At the r2SCAN molecular dynamics level, the recoil ejection of O from the surface of clean Cu(111) + 9.1 O/nm² (outward normal impulse on the oxygen atom, bound to the surface via 4 copper neighbors and recessed 1.45 Å from the highest atom, recoil energy 7.426 eV, one trajectory in a 0.66 nm² cell at 0 K) shows a local magnetic moment in the atomic spheres of the O at 5.8 fs of 0.00 μB, a local magnetic moment in the atomic spheres of the O at 12.15 fs of 0.00 μB, a local magnetic moment in the atomic spheres of the O at 18.14 fs of 0.73 μB, a local magnetic moment in the atomic spheres of the O at 26.28 fs of 0.96 μB, a local magnetic moment in the atomic spheres of the O at 35.59 fs of 1.13 μB and a local magnetic moment in the atomic spheres of the O at 46.14 fs of 1.25 μB.
At the HSE06 on r2SCAN geometries level, an In atom (bonded to 5 O at 2.03 to 2.13 Å) in amorphous ternary oxide containing indium and gallium in a mole ratio of 2 to 1 (pristine, quenched model 5) (remark: such values missed their lab check, which had only other elements; a learned potential made the glass) shows a nuclear quadrupole interaction constant C_Q(¹¹⁵In) of 144 MHz.
At the r2SCAN+rVV10 level, cubic TaN(100) + 10.4 H/nm² (adsorbed on the bare surface) (A = 0.77 nm² per surface cell) (remark: a rebuilt layer, which a real surface needn't reach; the slab may be too thin; the starting surface has a lower form) shows an avg. Bader partial charge, added H on 2 Ta of -0.54 e and a mean H-Ta bond distance for added H coordinated to 2 Ta of 1.924 Å.
At the DD-RSH-CAM level, interstitial phosphorus in ceria (CeO2) [Fm-3m] (remark: a lower state may be missing; a further charge may be stable; this method missed its lab check) shows a highest stable charge state of 5 e and a lower limit of the stable charge states of -1 e.